With r2SCAN with HSE06's shift, we obtain for glassy ZrO2-SrO-Al2O3 (molar ratio 71.7:19.6:8.7) (remark: a learned potential made the glass) a computed Tauc optical gap of 5.22 eV and a RI at 633 nm of 2.022.